Simulation summary

Hf5Ti3C8 in #12 / r²SCAN (remark: doubtful: the cell and its end members may not have kept one structure) / enthalpy of mixing ΔH_mix from the P63/mmc end members TiC and HfC 35.34 meV atom⁻¹